{"compound": "gaseous GaCl3(NH3)⁺", "system": "doublet, cation of: amminetrichlorogallium", "method": "ωB97X-D3(BJ)", "maximum Cl–Ga–N valence angle [deg]": 111}
{"compound": "free pair of neutral scandium and tungsten atoms", "system": "b = 0 trajectory on the lowest electronic state found, as a function of relative translational energy", "method": "scalar-relativistic MP2", "remark": "not checked against measurements; lacks spin-orbit coupling, which matters here; less sure, as one determinant describes the pair poorly; far from CCSD(T), as second order isn't enough", "r_min(E = 1 eV) [angstrom]": 1.668}
{"compound": "diamond cubic silicon", "system": "(In_Si–Oᵢ) defect complex, q = 0, point group Cs", "method": "RPBE at r2SCAN's lattice", "mean bond length d_O–Si from the defect O to its 2 nearest Si atoms (64-atom host supercell, 1×1×1 k-mesh) [angstrom]": 1.651}
{"compound": "supported Sn_3 cluster on a graphene sheet", "system": "best structure from the search, no reaction with the substrate", "method": "r2SCAN+rVV10", "remark": "this method missed its lab check", "binding energy per atom relative to isolated adatoms (positive = bound) [eV]": 1.58, "detachment energy of one atom to an isolated adatom [eV]": 2.71, "Eb = (E_slab + n E_atom − E_cluster/slab)/n [eV]": 2.04}
{"compound": "the reaction H2* → 2 H* on Ru(0001) precovered with 2.5 acac per nm²", "system": "1.59 nm² cell, acac: acetylacetonate", "method": "harmonic transition-state theory on RPBE//rev-vdW-DF2", "log10 kf(200 °C) in s⁻¹": 13.0, "log10 kf(300 °C) in s⁻¹": 13.1, "log10 kf(400 °C) in s⁻¹": 13.1, "300 °C reverse rate constant per site at unit coverages, log10(k/s⁻¹)": 8.1, "decadic logarithm of the reactive sticking coefficient at 300 °C in the absence of blocking by the layer": 0.0}
{"compound": "Si (Fd-3m) with Ge on 3.12% of the Si sites (1.5×10²¹ cm⁻³)", "system": "periodic array of neutral dopants, at the undoped r2SCAN lattice", "method": "r2SCAN", "remark": "not checked against measurements", "calculated change in Eg due only to the lattice strain from the dopants [eV]": 0.006}
{"compound": "ZrO2", "space_group": "P42/nmc", "system": "interstitial Pt, with the pure elements as reservoirs", "method": "rev-vdW-DF2 with HSE06 band edges", "remark": "a lower state may be missing; not checked against measurements", "ΔHf (EF = E_VBM + Eg/2) [eV]": 5.62, "favoured charge state with the Fermi energy at the middle of the band gap [e]": 2}
{"compound": "zinc-blende AlAs", "space_group": "F-43m", "system": "interstitial Zn, charge +2", "method": "HSE06", "Zn–As distance to the 4 nearest As neighbors [angstrom]": 2.50, "Zn–As stretching force constant for the 4 nearest As neighbors [eV/Å²]": 3.6, "Zn–Al distance to the 6 nearest Al neighbors [angstrom]": 2.94, "Zn–Al stretching force constant for the 6 nearest Al neighbors [eV/Å²]": 1.6}
{"compound": "free pair of neutral indium and iodine atoms", "system": "lowest-energy state found, with respect to the isolated atoms", "method": "scalar-relativistic LDA", "remark": "not checked against measurements", "interatomic potential energy U(r) at r = 0.35 Å [eV]": 9460.1, "interatomic potential energy U(r) at r = 0.4 Å [eV]": 6603.6, "interatomic potential energy U(r) at r = 0.45 Å [eV]": 4790.6, "interatomic potential energy U(r) at r = 0.5 Å [eV]": 3549.8, "interatomic potential energy U(r) at r = 0.6 Å [eV]": 2006.8, "interatomic potential energy U(r) at r = 0.7 Å [eV]": 1173.0}
{"compound": "reaction 9 Cu(dmap)2(g) + 22 [Al(CH3)2Cl]2(g) → Cu9Al4(s) + 18 Al(dmap)(CH3)2(g) + 22 Al(CH3)Cl2(g) + 30 CH3(g)", "system": "dmap: 1-dimethylamino-2-propoxide", "method": "RPBE//rev-vdW-DF2", "remark": "this method missed its lab check, putting depositions too far uphill", "electronic contribution to the reaction energy [eV]": 33.35, "free energy change of the reaction at 200 °C, 1 bar of each gas [eV]": 1.43, "free energy change of the reaction at 300 °C, 1 bar of each gas [eV]": -4.43, "free energy change of the reaction at 400 °C, 1 bar of each gas [eV]": -10.22}
{"compound": "GaN(0001), with OH on three in four of the top Ga atoms and H2O on the rest", "system": "reaction O-H* + MoO2Cl2 → O-MoO2Cl* + HCl (first ligand exchange), surface cell area 1.05 nm²", "method": "ωB97M-V//r2SCAN+rVV10", "remark": "not checked against measurements; the polar slab has an unscreened field", "best-site reaction energy including product desorption, from separated reactants to separated products (best of the sites found) [eV]": -0.93}
{"compound": "one Ga atom on defect-free freestanding single-layer InSe", "method": "RPBE on r2SCAN+rVV10 geometries", "remark": "not checked against measurements; may not be converged", "penetration barrier through the sheet from the landing site [eV]": 1.48}
{"compound": "o-hafnium oxide", "space_group": "No. 29", "system": "(Si_Hf–Si_Hf) defect complex, most favourable atomic arrangement for each defect charge", "method": "r2SCAN", "remark": "not checked against measurements", "lowest principal elastic dipole moment at charge 0 (positive sign: defect expands the lattice) [eV]": -28.8, "second-largest principal component of the elastic dipole tensor for charge state 0 (positive if the defect expands the lattice) [eV]": -15.8, "largest principal value of the elastic dipole tensor in charge state 0 (positive for lattice expansion) [eV]": 8.5}
{"compound": "ScPdZn", "space_group": "Cmcm", "system": "r2SCAN structure, axes a < c < b", "method": "LAK", "average Fermi velocity [×10⁵ m/s]": 6.06}
{"compound": "copper (Cu)", "space_group": "No. 225", "system": "solute element Sn at the (111)-oriented free surface, unreconstructed stepped (332) slab, type-B close-packed step edge with a triangular microfacet, terraces 11.7 Å across, 7.6 Å of step per Sn impurity, with Sn on an outermost-layer Cu site at the centre of the terrace taken as zero", "method": "PBEsol", "remark": "not checked against measurements; sensitive to the k-mesh", "site energy for substitution of a step-edge Cu atom [eV]": -0.24, "site energy for substitution of a top-layer Cu atom at the foot of the step [eV]": 0.83, "relative energy of the step-bound adatom configuration (additional Cu atom taken at the bulk energy per atom) [eV]": 0.11, "site energy as a terrace adatom (extra Cu atom referenced to the bulk) [eV]": 0.82}
{"compound": "indium zinc oxide (amorphous, 1 In per 3 Zn)", "system": "O atom (bonded to 2 In and 2 Zn; 3.33 Å from the defect) at interstitial H (charge +1; as a hydroxyl; nearest metals Zn at 2.5 Å, Zn at 2.5 Å, Zn at 2.5 Å, Zn at 2.6 Å and Zn at 2.7 Å)", "method": "HSE06 on r2SCAN geometries", "remark": "such values missed their lab check; a learned potential made the glass", "NQCC C_Q for ¹⁷O [MHz]": 0.85}
{"compound": "intermediate species in the vapor-phase ligand exchange of Ir(CH₂CHCH₂)(CO)₃ with AlH₃ producing IrH(CO)₃ and AlH₂(CH₂CHCH₂)", "system": "singlet state, off-pathway, with both old and new bonds present", "method": "PBE0-D3(BJ)//ωB97X-D3(BJ)", "remark": "not checked against measurements", "enthalpy at 298 K with respect to the infinitely separated reactants [kJ/mol]": -104.1}
{"compound": "zinc-blende Ge₀.₅Si₀.₅", "system": "Ptᵢ defect", "method": "r2SCAN with HSE06 band edges", "remark": "a lower state may be missing; a further charge may be stable", "only stable charge state [e]": 0.00}
{"compound": "tetragonal (P42/nmc) Hf0.5Zr0.5O2 with Sc on 12.5% of the cation sites and compensating vacancies on 3.12% of the O sites", "system": "clamped to the polar phase's (111) plane at -2% biaxial strain, in its own lowest orientation, one quasi-random Hf14Zr14Sc4O62 cell", "method": "r2SCAN+rVV10", "remark": "not checked against measurements", "smallest pseudocubic lattice constant [angstrom]": 5.048, "pseudocubic lattice parameter bpc, with apc ≤ bpc ≤ cpc [angstrom]": 5.052, "max(apc, bpc, cpc) [angstrom]": 5.127}
{"compound": "low-density amorphous structure of InGaZnO₄ at 5.24 grams per cubic centimetre", "system": "O atom (bonded to 1 In and 3 Zn; 3.75 Å from the defect) at an O vacancy (charge +2; the missing O was bonded to 1 In, 1 Ga and 1 Zn; nearest metals In at 2.6 Å, Zn at 2.9 Å and Zn at 3.4 Å)", "method": "r2SCAN", "remark": "not checked against measurements; a learned potential made the glass; includes a lasting rearrangement of the glass; without the cell's charged background, about 0.2 eV higher per unit of positive charge; with the core hole its sign may differ", "ΔEB(O 1s, initial state) with respect to the pristine-film O average [eV]": 0.16, "initial-state chemical shift of the O 1s XPS binding energy from the same atom's defect-free value [eV]": 0.06}
{"compound": "dissociative attachment process e + CoI(CO)₂ → I + Co(CO)₂⁻ in the gas phase", "method": "PBE0-D3(BJ)//ωB97X-D3(BJ)", "remark": "not checked against measurements; a ground state's spin is unsure", "thermochemical threshold Eth(0 K) [eV]": 1.94}
{"compound": "SiCl₂CH₃(a) → SiClCH₃(a) + Cl(a) on the W(110) facet", "method": "rev-vdW-DF2", "remark": "not checked against measurements", "ΔrE for separately adsorbed species [eV]": -0.43}
{"compound": "amorphous SiO₂ surface with an OH density of 4.1 nm⁻²", "system": "reaction Ru(tmm)(CO)3 → Ru(tmm)(CO)2* + CO (Ru(tmm)(CO)3 = tricarbonyl(trimethylenemethane)ruthenium) at a full inhibitor layer of butylphosphonic acid (bound by BuPO3H2 + OH* → PC4H10O3* + H2O; 3.4 per nm²), 1.45 nm² surface unit cell", "method": "rev-vdW-DF2//r2SCAN+rVV10", "remark": "not checked against measurements; from a constrained structure, not a true saddle; one patch of a glass that a learned potential made; the slab has a lower form", "ETS relative to the separated reactants [eV]": 3.37, "ETS − EIS, with the adsorbed state as initial state (IS) [eV]": 4.03, "shift of the transition-state energy by the inhibitor, inhibited less uninhibited surface, each at its best site [eV]": 2.29}
{"compound": "SrHfO₃ (perovskite, 8 f.u.) with 1 Al-for-Hf and 1 Nb-for-Hf substitutions", "system": "lowest arrangement found, stress-free, space group P-1, pseudocubic axes a ≤ b ≤ c, single domain at 0 K and fixed strain", "method": "PBEsol", "remark": "the same calculation in r2SCAN+rVV10 missed its lab check", "lowest principal static dielectric constant": 31.0, "second-largest principal static dielectric constant": 32.2, "max. principal static k-value": 61.6}
{"compound": "free pair of neutral potassium and hafnium atoms", "system": "lowest-energy state found, separate α and β spatial orbitals", "method": "scalar-relativistic r2SCAN", "2M_S at R = 1.3 Å": 3, "2M_S at R = 1.4 Å": 3, "2M_S at R = 1.5 Å": 3, "2M_S at R = 1.6 Å": 3, "2M_S at R = 1.8 Å": 3, "2M_S at R = 2 Å": 3}
{"compound": "the aqueous oxidation of the Si-Si bond of Si(SiH3)2(OH)-SiH3 (a cluster model of silicon) by HO2⁻", "system": "no further explicit waters, etchant at 1 mol/L, multistep oxidation", "method": "LC-ωPBE-D3(BJ)/SMD//B3LYP-D4", "remark": "this method missed its lab check; with so few waters the separated reactants lie too high, so the etchant seems too reactive", "overall free-energy barrier ΔG‡ (25 °C, largest climb from the reactants or any earlier minimum) [kJ/mol]": 44.7, "log10 k (Eyring, per bond, k in s⁻¹, 25 °C, 1 M etchant)": 5.0}
{"compound": "aqueous conversion of [Ce(HO2)2(H2O)5]²⁺ (distorted tricapped trigonal prismatic, singlet, ligand bound by 2 O and 2 OH, protonated at coordinated O ×2) to [Ce(HO2)2(H2O)4]²⁺ (dodecahedral, singlet, ligand bound by 2 O and 2 OH, protonated at coordinated O ×2)", "system": "balanced by liquid water; ligand, in any protonation state: peroxide", "method": "ωB97M-V/SMD//B3LYP-D4 with no outer waters", "remark": "not checked against measurements", "ΔG⦵ at 25 °C [kJ/mol]": 1.8}
{"compound": "LaB6", "space_group": "Pm-3m", "system": "r2SCAN structure", "method": "PBEsol + Boltzmann transport with a constant mean free path", "remark": "not checked against measurements", "transverse orbital magnetoresistance Δρ/ρ at Bλ = 100 T nm (averaged over three axes) [%]": 1.0, "transverse orbital magnetoresistance Δρ/ρ at Bλ = 1000 T nm (averaged over three axes) [%]": 16, "orbital LMR at B × MFP = 100 T nm (mean of three axes) [%]": 1.1, "orbital LMR at B × MFP = 1000 T nm (mean of three axes) [%]": 15}
{"compound": "β-Si3N4", "space_group": "P63/m", "system": "P on Si's site next to interstitial H, charge +1, spin 1/2, about C1 symmetry, nucleus: N with 3 Si at 1.73 to 1.75 Å, 2.75 Å from the atom with the most spin", "method": "DD-PBE0 on HSE06 geometries", "remark": "this charge is never the stable one", "¹⁴N Fermi contact hyperfine constant [MHz]": 0.76, "nitrogen-14 anisotropic hyperfine parameter (A∥ − a)/2 [MHz]": 0.83, "e²Qq/h (¹⁴N) [MHz]": -2.38, "atomic spin population (Voronoi partitioning) [electrons]": 0.011}
{"compound": "gas-phase dissociative electron attachment e⁻ + ZnMe(SiCl3) → ZnMe + SiCl3⁻", "method": "B2GP-PLYP-D3(BJ)//ωB97X-D3(BJ)", "remark": "not checked against measurements", "thermochemical threshold Eth(0 K) [eV]": 0.23}
{"compound": "palladium monosilicide (PdSi)", "space_group": "No. 62", "system": "Si-rich by 0.2 at.%", "method": "PBEsol + transition-state theory with r2SCAN vibrations", "remark": "the same calculation in r2SCAN missed its lab check on diffusion in compounds; a lower path may exist", "Ea of Pd net-transport diffusivity (not tracer) at 300 °C, ∥ c [eV]": 2.26, "log10 D_Pd (cm²/s) at 100 °C, ∥ c, net transport, not tracer": -34.1, "log10 D_Pd (cm²/s) at 300 °C, ∥ c, net transport, not tracer": -23.7, "log10 D_Pd (cm²/s) at 400 °C, ∥ c, net transport, not tracer": -20.7}
{"compound": "the gas-phase dissociation HfCl(NH3)⁺ → Hf(NH3)⁺ + Cl", "method": "ωB97M-V//ωB97X-D3(BJ)", "remark": "not checked against measurements; spin-contaminated", "ΔE_diss(0 K) [eV]": 5.01}